{"formula": "Ir(111) (clean)", "case": "band of the Ir-H stretch of IrH bonded to 9 Ir and Si (one mode per cell) at the reacting site after the step SiH2Cl* → SiH2* + Cl* (earlier: SiH2Cl2 dissociates at its bond to Cl), lateral cell size 1.0 nm²", "xc": "rev-vdW-DF2", "remark": "such values missed their lab check in r2SCAN+rVV10; one H had left the Si atom beforehand, which the equation doesn't show; the product may have lower forms", "wave number (harmonic) [1/cm]": 2096}